Calculated properties

MoSiC2 [P-4m2] by GGA-PBEsol (remark: doubtful: it includes the strain energy of another functional's geometry) => energy of mixing ΔE_mix (reference states: SiC and MoC, both in space group F-43m) 324.2 meV/atom